First-principles data

Au6AlGe2 (C2/m) by r2SCAN → unscreened free-carrier plasma energy ħω_p 5.79 eV, lowest principal unscreened plasma frequency 5.52 eV, energy of the lowest plasmon mode 11.73 eV, Q_LSP (−ε′/ε″) at 633 nm 0.62, total solar absorptance of an opaque surface 28 %, visible light transmission (VLT) through a 10 nm film 20 %
LaNiAuGa2 (P4/nmm) by r2SCAN → unscreened free-carrier plasma energy ħω_p 4.36 eV, lowest principal unscreened plasma frequency 2.90 eV, energy of the lowest plasmon mode 12.49 eV, Q_LSP (−ε′/ε″) at 633 nm 0.43, total solar absorptance of an opaque surface 37 %, visible light transmission (VLT) through a 10 nm film 32 %
Sr2NiGa (R3m) by r²SCAN+rVV10 → unscreened free-carrier plasma energy ħω_p 3.91 eV, lowest principal unscreened plasma frequency 2.87 eV, energy of the lowest plasmon mode 4.99 eV, photon-energy span of the clear window above the plasmon 0.00 eV, Q_LSP (−ε′/ε″) at 633 nm 0.90, total solar absorptance of an opaque surface 37 %
PtCu6Zn2 (C2/m) by r2SCAN → unscreened free-carrier plasma energy ħω_p 7.20 eV, lowest principal unscreened plasma frequency 5.87 eV, Q_LSP (−ε′/ε″) at 633 nm 1.6, total solar absorptance of an opaque surface 22 %, visible light transmission (VLT) through a 10 nm film 39 %, width of the photon-energy range with hyperbolic dispersion 0.00 eV
HfBe (Cmcm) by r2SCAN → unscreened free-carrier plasma energy ħω_p 4.61 eV, lowest principal unscreened plasma frequency 3.53 eV, energy of the lowest plasmon mode 18.25 eV, Q_LSP (−ε′/ε″) at 633 nm 0.31, total solar absorptance of an opaque surface 42 %, visible light transmission (VLT) through a 10 nm film 37 %
Ba2IrAuGe (P4/nmm) by r2SCAN → unscreened free-carrier plasma energy ħω_p 1.87 eV, lowest principal unscreened plasma frequency 1.74 eV, energy of the lowest plasmon mode 10.41 eV, total solar absorptance of an opaque surface 54 %, visible light transmission (VLT) through a 10 nm film 44 %, width of the photon-energy range with hyperbolic dispersion 0.00 eV
Sr2Cu3AgGa4 (P-4m2) by r2SCAN → unscreened free-carrier plasma energy ħω_p 5.49 eV, lowest principal unscreened plasma frequency 4.17 eV, energy of the lowest plasmon mode 12.26 eV, Q_LSP (−ε′/ε″) at 633 nm 1.4, total solar absorptance of an opaque surface 26 %, visible light transmission (VLT) through a 10 nm film 35 %
RbKAl2Sn2 (P4mm) by r2SCAN → unscreened free-carrier plasma energy ħω_p 2.77 eV, lowest principal unscreened plasma frequency 0.23 eV, energy of the lowest plasmon mode 10.35 eV, total solar absorptance of an opaque surface 57 %, visible light transmission (VLT) through a 10 nm film 20 %, width of the photon-energy range with hyperbolic dispersion 0.41 eV
ScCoCu (Imma) by r2SCAN → unscreened free-carrier plasma energy ħω_p 3.53 eV, lowest principal unscreened plasma frequency 3.39 eV, energy of the lowest plasmon mode 12.65 eV, Q_LSP (−ε′/ε″) at 633 nm 0.12, total solar absorptance of an opaque surface 39 %, visible light transmission (VLT) through a 10 nm film 21 %
CuSeF (Pmn21) by r2SCAN → unscreened free-carrier plasma energy ħω_p 3.94 eV, lowest principal unscreened plasma frequency 1.38 eV, energy of the lowest plasmon mode 4.97 eV, photon-energy span of the clear window above the plasmon 0.16 eV, Q_LSP (−ε′/ε″) at 633 nm 0.29, total solar absorptance of an opaque surface 44 %
La3Ge2Si2 (C2/m) by r2SCAN → unscreened free-carrier plasma energy ħω_p 2.98 eV, lowest principal unscreened plasma frequency 2.41 eV, energy of the lowest plasmon mode 13.86 eV, total solar absorptance of an opaque surface 49 %, visible light transmission (VLT) through a 10 nm film 27 %, width of the photon-energy range with hyperbolic dispersion 0.00 eV
Mg4NiAg2 (R-3m) by r2SCAN → unscreened free-carrier plasma energy ħω_p 5.51 eV, lowest principal unscreened plasma frequency 4.70 eV, energy of the lowest plasmon mode 10.09 eV, Q_LSP (−ε′/ε″) at 633 nm 0.84, total solar absorptance of an opaque surface 28 %, visible light transmission (VLT) through a 10 nm film 27 %
MgMn2Ni9 (P4/mmm) by r2SCAN → unscreened free-carrier plasma energy ħω_p 4.74 eV, lowest principal unscreened plasma frequency 4.48 eV, energy of the lowest plasmon mode 10.93 eV, Q_LSP (−ε′/ε″) at 633 nm 0.06, total solar absorptance of an opaque surface 36 %, visible light transmission (VLT) through a 10 nm film 17 %
Y2Ir3Si5 (Ibam) by r2SCAN → unscreened free-carrier plasma energy ħω_p 2.57 eV, lowest principal unscreened plasma frequency 2.31 eV, energy of the lowest plasmon mode 20.15 eV, total solar absorptance of an opaque surface 51 %, visible light transmission (VLT) through a 10 nm film 37 %, width of the photon-energy range with hyperbolic dispersion 0.00 eV
Pt8Si2B (C2/m) by r2SCAN → unscreened free-carrier plasma energy ħω_p 5.94 eV, energy of the lowest plasmon mode 20.52 eV, Q_LSP (−ε′/ε″) at 633 nm 0.26, total solar absorptance of an opaque surface 31 %, visible light transmission (VLT) through a 10 nm film 21 %, width of the photon-energy range with hyperbolic dispersion 0.00 eV
full-Heusler Ni2HfSn by r2SCAN → unscreened free-carrier plasma energy ħω_p 4.14 eV, energy of the lowest plasmon mode 17.80 eV, total solar absorptance of an opaque surface 52 %, visible light transmission (VLT) through a 10 nm film 28 %, absorptive part ε2 of the interband dielectric function averaged from 800 to 2500 nm 19